first reaction intermediate formed when the OH⁻ ion cleaves the Si-N bond of SiF3-NHSi(CH3)3 (a model cluster for SiCN) in aqueous solution, 3 further explicit waters, etchant at 1 mol/L, associative path; at this point: adduct / ωB97M-V/SMD//B3LYP-D4 / WBI of the Si–N bond to the leaving group 0.75 / IAO charge on the central Si atom 1.94 e / charge of the departing N atom in the intrinsic atomic orbital basis -1.17 e / Wiberg bond index of the newly formed Si–O bond 0.68
Cu [Fm-3m], randomly distributed Nb_Cu substitutional defects, 12.0 per 100 lattice sites / r2SCAN on PBEsol geometries / N(EF) 0.45 states/(eV atom)
amorphous phase of In-Ga-Zn-O with 4:1:1 cation stoichiometry, Ga atom (neighbours O at 1.82 and 1.83 Å; H at 1.72 Å; nearest metal In at 3.02 Å; 1.72 Å from the defect) with the most spin in its sphere at an O vacancy holding one H (charge 0; as H on metal; the missing O was bonded to 3 In; nearest metals Ga at 2.0 Å, In at 2.3 Å, In at 2.3 Å, In at 2.6 Å and In at 3.7 Å) / LAK on r2SCAN geometries (remark: a learned potential made the glass; the structure isn't a minimum in HSE06; it may ionize in a larger cell; this form is never the stable one in HSE06) / site-projected s spin magnetisation (PAW sphere) 0.111 electrons / p component of the local spin magnetization in the PAW sphere 0.114 electrons / d component of the site-projected spin magnetisation (PAW sphere) 0.004 electrons
a-InGaO (In:Ga = 1:2), Ga atom (bonded to 5 O; to 4 O without the defect; 3.82 Å from the defect) at interstitial H (charge +1; as a hydroxyl; nearest metals Ga at 2.5 Å, Ga at 2.6 Å, Ga at 2.8 Å, Ga at 2.9 Å and In at 3.1 Å) / DFT-r2SCAN (remark: not checked against measurements; a learned potential made the glass; includes a lasting rearrangement of the glass; without the cell's charged background, about 0.2 eV higher per unit of positive charge; with the core hole its sign may differ) / initial-state contribution to the Ga 1s binding energy shift from the average over Ga atoms in the defect-free film 0.19 eV / Ga 1s BE shift (initial state only, same atom, defective minus pristine) -0.01 eV